Mg₃MnTe₄ [Pmn2₁] | r2SCAN meta-GGA | volume 33 Å^3/atom
Ga2Se5 [C2/m] | vdW-DF3-opt2 | formation energy from the elements -0.4 eV per atom